ScTc2 (Fd-3m) | linear response in LDA | largest Stoner factor 0.46